{"compound": "Ga2Si2O7", "space_group": "C2/c", "system": "neutral Ga vacancy", "method": "r2SCAN", "M_tot(with vacancy) − M_tot(pristine) [μB]": 3}
{"compound": "tetragonal SnGe3", "space_group": "P-4m2, no. 115", "method": "r2SCAN", "ΔE_f [eV atom⁻¹]": 0.0}
{"compound": "triclinic BaSi7P10", "space_group": "P1, no. 1", "method": "the study of doping limits (r²SCAN, against HSE06's band edges)", "n-type Fermi-level pinning position below the conduction band edge [eV]": -0.66, "p-type pinning level E_pin − E_VBM [eV]": 0.10, "doping limit (lesser of n-type and p-type) [eV]": -0.66}
{"compound": "orthorhombic YRe2SiC (110) surface", "space_group": "Cmcm, no. 63", "method": "r²SCAN+rVV10", "E_vac − E_F [eV]": 3.6}
{"compound": "tetragonal holmium arsenate", "space_group": "I41/amd, no. 141", "method": "r2SCAN", "elastic shear modulus [GPa]": 64, "modulus of elasticity [GPa]": 168}
{"compound": "Chevrel phase HoMo6Se8 (11-20) surface", "method": "r2SCAN", "H adsorption energy (r2SCAN) [eV]": 0.24, "r2SCAN-calculated adsorption energy E_ads for OH [eV]": -1.033, "E_ads(H) − E_ads(OH) (r²SCAN) [eV]": 1.27}
{"compound": "monoclinic Zr9C4O2", "space_group": "C2/m, no. 12", "method": "r2SCAN", "total magnetic moment per atom [μB per atom]": 0.0}
{"compound": "tetragonal Ba2Ta8O11", "space_group": "I4/mmm, no. 139", "method": "r2SCAN", "computed energy band gap [eV]": 0.0}
{"compound": "tetragonal Nb3Ni2", "space_group": "I4/mmm, no. 139", "method": "r2SCAN", "remark": "−1.99 eV on another face", "Cl adsorption energy (r2SCAN) [eV]": -2.92}
{"compound": "monoclinic titanium triselenide (10-3) surface", "space_group": "P21/m, no. 11", "method": "r²SCAN+D4", "γ_surf [J m-2]": 0.2}
{"compound": "monoclinic Sc6Zr2N (010) surface", "space_group": "C2/c, no. 15", "method": "r2SCAN", "r2SCAN E_ads(H2, molecular) [eV]": -0.14}
{"compound": "orthorhombic MgNiGeO4", "space_group": "Pnma, no. 62", "method": "r²SCAN+U", "mass density [g/cm³]": 4.82, "energy above the lowest-energy combination of other phases [meV atom⁻¹]": 32}
{"compound": "triclinic OsZn16Sn15Sb16P16", "space_group": "P1, no. 1", "method": "r²SCAN+rVV10", "mass density [g/cm³]": 5.44, "energy above the lowest-energy combination of other phases [meV atom⁻¹]": 64, "atomisation energy per atom [eV atom⁻¹]": 3.08}
{"compound": "ZrTi2O", "space_group": "Cmmm", "method": "r2SCAN", "average volume per atom [A^3/atom]": 15}
{"compound": "monoclinic Hf2NiP (100) surface", "space_group": "P21/m, no. 11", "system": "no spin", "method": "r2SCAN", "γ_surf [J m-2]": 2.1}
{"compound": "cubic CaCu3Sn4O12", "space_group": "Im-3, no. 204", "method": "r²SCAN+U", "mass density [g/cm³]": 6.62, "energy above the lowest-energy combination of other phases [meV atom⁻¹]": 21}